First-principles data

Q: What does r²SCAN+rVV10 give for Al6TeSe5 in C2/m (remark: doubtful: it includes the strain energy of another functional's geometry)?
A: The E<sub>mix</sub> (ref. AlTe and AlSe, both Fm-3m) is 9.367 meV per atom.